First-principles data

monoclinic HfSn3O8 in Cm, #8 by HSE → a-axis length 15.16 angstrom, unit cell dimension b 3.191 angstrom, c-axis length 10.67 angstrom
Sc2Rh6B in Fm-3m, (111) surface, 4.6 Å film by HSE → DOS near E_F (about ±0.2 eV) 0.613 states/eV per atom
Ba3Ga2Ge2 in Immm, (010) surface, 5.0 Å film by GGA-PBEsol → surface energy per unit area 0.69 J m⁻²
orthorhombic Ba3Au3In6SiGe2 in Fmm2, #42 by r²SCAN → mean atomic volume 25.7 A^3/atom
tetragonal Ta2Se in P4/nmm, #129, Ge at the Ta position (13-fold site), Ge doping level: 25% by LDA → DOS near E_F (about ±0.4 eV) 0.497 states/eV per atom
KPrO2 in R-3m by HSE → net magnetic moment μ 0.50 μ_B/atom
tetragonal V2Pd3 in I4/mmm, #139, Pt at the Pd position (next to 4 Pd and 8 V), substituted fraction x = 1/15 by HSEsol → DOS near E_F (about ±0.4 eV) 0.664 states/eV per atom
trigonal Ta2CrSe4Te2 in P3m1, #156 by rVV10 (remark: not the ground state; doubtful) → DOS near E_F (about ±0.4 eV) 0.660 states/eV per atom